Calculated properties

| compound | symmetry | system | functional | theoretical band gap [eV] | experimental value |
|---|---|---|---|---|---|
| CaPd2Pb | Immm | - | HISS | 0.0 | - |
| PdV | Pmma | +1.5% axial strain in the [100] direction | HSE06 hybrid DFT | 0.0 | - |
| TaMnRu2 | P4/mmm | - | r2SCAN-L | 0.0 | - |
| CdGa3Ba | I4mm | - | HSE06 hybrid DFT | 0.0 | - |
| SrSn2Sb2 | R-3m | on the lattice of SrAl2Sb2 | SCAN | 0.0 | - |
| BiCu2LaO2S2 | P4mm | using the LaCu2BiO2Se2 cell parameters | r2SCAN meta-GGA | 0.4 | - |
| TaPtAl | I4mm | - | HSE06 hybrid DFT | 0.0 | - |
| CuPtPSe2 | Cmc21 | using the PtCuPS2 cell parameters | HLE17 | 0.0 | - |
| HfCaNa2Te4 | P2/m | under biaxial strain of -2.4% in the (001) plane, other dimensions fixed | HISS+SOC | 0.7 | - |
| Zn2Hg2S3Se | R3m | - | HSE06 hybrid DFT | 1.2 | - |
| RhNiAl2 | P4/mmm | - | HSE06 hybrid DFT | 0.0 | - |
| ZrTiPt2Si2 | P-4m2 | -1.6% biaxial strain in the (100) plane | PBEsol+SOC | 0.8 | - |
| CoIrMnGe | F-43m | P = 9 GPa | HSE06 hybrid DFT | 0.0 | - |
| VNb2CN2 | Amm2 | - | HSE06 hybrid DFT | 0.0 | - |
| AuIn2 | I4/mcm | - | HSE06 hybrid DFT | 0.0 | AuIn2 (Fm-3m): band gap = 0 eV (a metal, no gap) |
| Tl2VF4 | I4/mmm | under biaxial strain of +2.4% in the (001) plane, other dimensions fixed | HSE06 hybrid DFT | 1.4 | - |